Formula; Symmetry; System; Functional; Remark; Result
tetragonal cobalt distannide; I4/mcm; -2.25% uniaxial deformation along [001]; vdW-DF3-opt2; -; theoretical band gap 0.00 eV
cubic molybdenum antimonide; Im-3m; -; rSCAN; -; density of states within about 0.4 eV of the Fermi level 0.817 states/eV per atom
hexagonal Sr₃Pd; P6₃22; -; r²SCAN+rVV10; -; volume 42.5 Å³/atom
orthorhombic Tl₂MnNiF₇; Imma; -; PBE+U; -; volume 15.9 Å³/atom
tetragonal MnPt₂Sb; I4/mmm; -; SevenNet-0 (machine-learned potential); "doubtful: it relaxed to a cell whose proportions differ from the given one's by over 8%; without LO-TO splitting"; highest zone-center phonon frequency 118 cm-1
trigonal W₂Mo₂SSe₇; P3m1; +1% biaxial strain parallel to (0001); DFT (LDA); -; hole mass (harmonic mean over directions) 1.092 m_e
trigonal Ga₂Al₄N₃P₃; P3m1; -; DFT (PBEsol); -; volume 15.1 Å³/atom
CaY2O4; Fd-3m; -; AM05; -; bulk modulus 113 GPa
Ta2Sn3Te10; P-3m1; -; r²SCAN+rVV10; -; formation energy -0.19 eV/atom
tetragonal LaIr₂Sn₂; I4/mmm; using the LaIr₂Ga₂ cell parameters; optB86b-vdW; -; density of states within about 0.2 eV of the Fermi level 0.578 states/eV per atom
tetragonal TiPt₇; I4/mmm; -; EAM (force field); -; bulk modulus 249 GPa
orthorhombic Pb₂HgSSe₂; Cmc2₁; -; TASK; -; theoretical smallest direct gap 1.929 eV
Au3Cu7; C2/m; -; hybrid DFT (HSE06); -; volume 13.7 Å³/atom
tetragonal AgAl₂Te₄; P-42m; -; rMS-RPBEl; -; density of states within about 0.2 eV of the Fermi level 0.477 states/eV per atom
D022 vanadium trialuminide; -; -; hybrid DFT (HSE06); -; density of states within about 0.2 eV of the Fermi level 0.137 states/eV per atom
orthorhombic Fe₃Pt₂PdNi₆; Pmm2; at 7.5 GPa; DFT (r2SCAN); -; net magnetic moment 1.26 μB/atom
TaPd7; I4/mmm; -; DFT (PBEsol); -; density of states within about 0.2 eV of the Fermi level 0.473 states/eV per atom
Sc2PSb; P63/mmc; -; optB88-vdW; -; formation energy -1.28 eV/atom
tetragonal Ir₄HgAl₃; P4/mmm; -; MACE-MPA-0 (machine-learned potential); doubtful: it relaxed to a cell whose proportions differ from the given one's by over 8%; volume 14.8 Å³/atom
orthorhombic FeCo₂Pd₅; Cmmm; -; DFT (PBEsol); -; net magnetic moment 1.06 μB/atom
tetragonal NbCrW; P-4m2; -; PET-OMat-S (machine-learned potential); -; volume 15.9 Å³/atom
TiO; P-62m; -; TASK; -; density of states within about 0.2 eV of the Fermi level 0.095 states/eV per atom
tetragonal TaRu₃; I4/mmm; -; TPSS; -; volume 14.6 Å³/atom
La2Pd4Sn3Si; P-4m2; -; optB86b-vdW; doubtful: it includes the strain energy of another functional's geometry; formation energy -0.81 eV/atom
cubic tungsten triselenide; Pm-3m; -; optB88-vdW; doubtful: it includes the strain energy of another functional's geometry; formation energy 0.25 eV/atom
rhombohedral Ti₂V₂C₃N; R-3m; -; AM05; -; density of states within about 0.2 eV of the Fermi level 0.459 states/eV per atom
In2B2As3Sb; Fmm2; at 2 GPa; DFT (r2SCAN); -; "longest distance from B to its first shell of neighbours 2.352 Å; change in volume -2.470 %"
orthorhombic yttrium(III) bromide; Pmmn; -; DFT (r2SCAN); -; theoretical smallest direct gap 3.507 eV
TaTi2Se6; C2/m; -; PBEsol+DMFT; -; "largest lasting moment of a d shell in the paramagnet 0.120 μB; largest instantaneous moment of a d shell 1.495 μB; mass enhancement of the quasiparticles 1.092"
cubic TiFe₄In; F-43m; -; DFT (LDA); doubtful; formation energy -0.22 eV/atom
Ba4O3; R-3m; -; MACE-MPA-0 (machine-learned potential); -; "elastic constant C44 6.69 GPa; Poisson's ratio (Hill average) 0.316; longitudinal speed of sound in a polycrystal 3.127 km/s; transverse speed of sound in a polycrystal 1.621 km/s; elastic Debye temperature 178.8 K"
cubic CrAg₃; Pm-3m; -; DFT (r2SCAN); -; elastic Debye temperature 244.9 K